Calculated properties

Calculations on CsLiSn2 (P1) with r2SCAN+rVV10 yield a net magnetic moment of 0.00 μB/atom. With r2SCAN+rVV10, we obtain for the (001) face of LiLu2CuSe4 (P2/m) an ionization energy of 5.29 eV. Calculations on YPt6Ga4 (P-6m2) with DFT (r2SCAN) yield a formation energy of -0.74 eV/atom. With r2SCAN+rVV10, we obtain for BaCu2TiS4 (P3_121) a density of 4.23 g/cm³ and a cohesive energy of 4.79 eV/atom.